Computed values

## Nb10Mo(001) surface [C2/m, No. 12], 12.3 Å film
MACE-MPA-0 (machine-learned potential) results
surface energy σ: 2.50 J/m²